Simulation summary

* Sr₄LaO(BO₃)₃ (#8): DFT (r2SCAN) energy spacing of the two uppermost valence bands 0.07 eV
* CaMg2Al6O12 (P-6): DFT (r2SCAN) energy spacing of the two uppermost valence bands 0.00 eV
* AcMgON (#29): DFT (r2SCAN) energy spacing of the two uppermost valence bands 0.08 eV
* K₅NaH₆ (#12): DFT (r2SCAN) energy spacing of the two uppermost valence bands 0.00 eV
* C₇H₆N₂O₂S (#33): r2SCAN+rVV10 energy spacing of the two uppermost valence bands 0.00 eV
* SrMgSbI (#166): r2SCAN+rVV10 energy spacing of the two uppermost valence bands 0.00 eV
* LiTa3O8 (P21/c): DFT (r2SCAN) energy spacing of the two uppermost valence bands 0.00 eV
* MnAlSi (#107): DFT (r2SCAN) energy spacing of the two uppermost valence bands 0.37 eV
* C₂₅H₂₀Cl₄O₈S₄Si (#82): r2SCAN+rVV10 energy spacing of the two uppermost valence bands 0.00 eV
* NaLiMgSe2 (P3m1): DFT (r2SCAN) energy spacing of the two uppermost valence bands 0.00 eV
* RbKPb₂F₆ (#38): DFT (r2SCAN) energy spacing of the two uppermost valence bands 0.96 eV
* C₁₃H₁₁N₃O (#2): r2SCAN+rVV10 energy spacing of the two uppermost valence bands 0.02 eV